Calculated properties

formula	case	theory	remark	result
free-standing graphene membrane with a 21.8° 5-7 tilt grain boundary and one Cl atom	-	RPBE-D3(0) on r2SCAN+rVV10 geometries	r2SCAN+rVV10 missed the one such barrier measured; bonds of the sheet break open; a lower site may be missing; the atom probably desorbs more easily than it passes; partly strain, at r2SCAN+rVV10's lattice constant	penetration barrier through the sheet from the landing site 8.27 eV
ScF3(100) at its fivefold site	ligand transfer F* + BCl3 → Cl* + BFCl2, which hands Cl to a top Sc atom (originally bonded to 5 F; already with 1 Cl in place of as many F), 1.62 nm² cell	RPBE//r2SCAN+rVV10	not checked against measurements	energy of adsorption before the reaction step (negative if bound) -0.13 eV; energy change of reaction at infinite separation of reactants and products, using the lowest-energy form of the surface found 0.24 eV
gaseous AlH2(SiMe3)	name: dihydrido(trimethylsilyl)aluminium	G0W0@ωB97X-D3(BJ)//ωB97X-D3(BJ)	not checked against measurements	vertical ionization energy from occupied level 2 (counted from the HOMO, degenerate levels as one) 10.9 eV; vertical ionization energy from occupied level 3 (counted from the HOMO, degenerate levels as one) 11.0 eV; vertical ionization energy from occupied level 4 (counted from the HOMO, degenerate levels as one) 11.1 eV; vertical ionization energy from occupied level 5 (counted from the HOMO, degenerate levels as one) 13.6 eV; vertical ionization energy from occupied level 6 (counted from the HOMO, degenerate levels as one) 13.8 eV; vertical ionization energy from occupied level 7 (counted from the HOMO, degenerate levels as one) 13.8 eV
amorphous indium gallium oxide with an atomic In:Ga ratio of 1:2	O atom (bonded to 3 In and 1 Ga; 3.90 Å from the defect) at an O vacancy holding two H (charge +2; as one H on metal and a hydroxyl; the missing O was bonded to 3 Ga; nearest metals Ga at 2.0 Å, Ga at 2.1 Å, Ga at 2.3 Å, Ga at 2.8 Å and Ga at 3.1 Å)	LAK on r2SCAN geometries	such values missed their lab check; a learned potential made the glass	¹⁷O quadrupolar coupling constant C_Q 1.37 MHz
magnesium oxide	Cd incorporated on the Mg sublattice, spin state with total moment 1 μB for defect charge +1 and 0 μB for defect charge 0	DFT (r2SCAN)	one charge would lose its carrier to a band; such values missed their lab check	accepting-mode phonon energy ħΩ for charge state +1, along the +1/0 configuration coordinate 53 meV; relaxation energy in charge state 0, from the equilibrium geometry of charge state +1 0.70 eV; electron–phonon coupling strength (Huang–Rhys factor) in charge state 0, from the geometry of charge state +1 8.7; accepting-mode phonon energy ħΩ for charge state 0, along the +1/0 configuration coordinate 69 meV; emission FWHM at 0 K for electron capture in charge state +1 0.59 eV
amorphous In-Ga-Zn oxide (In:Ga:Zn = 2:1:1)	O atom (bonded to 1 In, 1 Ga and 2 Zn; 3.37 Å from the defect) at an O vacancy holding one H (charge -1; as H on metal; the missing O was bonded to 1 In, 1 Ga and 1 Zn; nearest metals Zn at 1.5 Å, Ga at 1.8 Å, In at 2.0 Å, Ga at 2.7 Å and Zn at 3.5 Å)	LAK on r2SCAN geometries	such values missed their lab check; a learned potential made the glass; the structure isn't a minimum in HSE06; it may ionize in a larger cell; metals trap two of the electrons, and in HSE06 such forms are almost never as stable as charge +1	¹⁷O quadrupolar coupling constant C_Q -2.40 MHz
germanium	S–Al defect pair (S_Ge–Al_Ge), at the measured lattice, charge 0, spin 1/2, about C3v symmetry, nucleus: Ge with 4 Ge at 2.45 Å, 7.92 Å from the atom with the most spin, mean of 6 alike	PBEsol on HSE06 geometries	the cell is far too small for this state; sensitive to the k-mesh	spin-up minus spin-down electron count in the atom's Voronoi cell 0.009 electrons
amorphous InGaZnO4 (cooled at 3 K/ps)	Ga atom (with a share of the trapped electrons; neighbours O at 1.85, 1.90 and 1.90 Å; nearest metal Zn at 2.71 Å; 1.59 Å from the defect) at an O vacancy (charge 0; the missing O was bonded to 1 In, 1 Ga and 1 Zn; nearest metals Ga at 1.6 Å, Zn at 1.6 Å, In at 1.9 Å, Ga at 3.5 Å and Ga at 3.6 Å)	r2SCAN ΔSCF	not checked against measurements; a learned potential made the glass	gallium 2p core-level binding energy minus its mean value in the film without defects -0.13 eV